When the gas-phase reaction InCl2(SMe) → InCl2 + SMe is calculated with PBE0-D3(BJ), the R(In-S_LG) in the reactant, LG = leaving group is 2.350 angstrom, the total bond order to the leaving ligand (Wiberg-Mayer analysis) is 1.05, the relaxed force constant of the bond that breaks is 203 N/m, the q_Bader(leaving ligand) in the reactant is -0.33 e and the electronic bond dissociation energy without fragment relaxation is 277 kJ mol⁻¹.

When the gas-phase reaction InBr3(SMe2) → InBr3 + Me2S is calculated with PBE0-D3(BJ), the R(In-S_LG) in the reactant, LG = leaving group is 2.628 angstrom, the total bond order to the leaving ligand (Wiberg-Mayer analysis) is 0.48, the relaxed force constant of the bond that breaks is 74 N/m, the q_Bader(leaving ligand) in the reactant is 0.19 e and the electronic bond dissociation energy without fragment relaxation is 132 kJ mol⁻¹.

When the gas-phase reaction InCl2(StBu) → InCl2 + StBu is calculated with PBE0-D3(BJ), the R(In-S_LG) in the reactant, LG = leaving group is 2.347 angstrom, the total bond order to the leaving ligand (Wiberg-Mayer analysis) is 1.08, the relaxed force constant of the bond that breaks is 202 N/m, the q_Bader(leaving ligand) in the reactant is -0.31 e and the electronic bond dissociation energy without fragment relaxation is 287 kJ mol⁻¹.